First-principles data

Formula; Symmetry; System; Method; Remark; Result
tetragonal barium titanate; P4mm, No. 99; Na at an interstitial site; DD-RSH-CAM; "the perfect host is probably unstable at 0 K; a lower state may be missing; this method missed its lab check"; "maximum stable charge state 1 e; lowest stable charge state q 0.00 e"
H adatom on free-standing phosphorene; -; -; HSE06; -; "highest stable charge state 1 e; minimum stable defect charge q_min -1 e"
monoclinic Al7GaN8; Cm, No. 8; Ni replacing Ga, an ordered alloy; DD-RSH-CAM; this method missed its lab check; "maximum stable charge state 1 e; lowest stable charge state q -1 e"
alpha-silicon nitride; -; Zr replacing Si, on the 6c site with 4 N neighbours at a mean 1.74 Å; HSE06; a further charge may be stable; maximum stable charge state 0.00 e
3C-silicon carbide; -; Br replacing C; r2SCAN with HSE06 band edges; a further charge may be stable; "maximum stable charge state 3 e; lowest stable charge state q 0.00 e"
zinc-blende InSb; F-43m; Ge on In's site; r2SCAN+rVV10 with HSE06 band edges; this method missed its lab check; "maximum stable charge state 1 e; lowest stable charge state q 0.00 e"
Ta_Hf in free-standing monolayer 1T-HfSe2; -; -; dielectric-dependent range-separated hybrid r2SCAN; a charge is only barely stable; "highest stable charge state 1 e; minimum stable defect charge q_min -2 e"
α-tellurium dioxide; -; Zn at an interstitial site; DD-RSH-CAM; "a further charge may be stable; a lower state may be missing; this method missed its lab check"; "maximum stable charge state 2 e; lowest stable charge state q 0.00 e"
magnesium aluminate spinel; -; H replacing O; r2SCAN with HSE06 band edges; "a charge may not be stable; a further charge may be stable; this method missed its lab check"; "maximum stable charge state 1 e; lowest stable charge state q -1 e"
ScAl7N8; Cm; interstitial H, an ordered alloy; HSE06; a lower state may be missing; "maximum stable charge state 1 e; lowest stable charge state q -1 e"
GaN (gallium nitride); -; Ni replacing Ga; HSE06; this method missed its lab check; "maximum stable charge state 0.00 e; lowest stable charge state q -1 e"
cubic strontium titanate; -; P replacing O; r2SCAN with HSE06 band edges; "a further charge may be stable; this method missed its lab check"; "maximum stable charge state 5 e; lowest stable charge state q -1 e"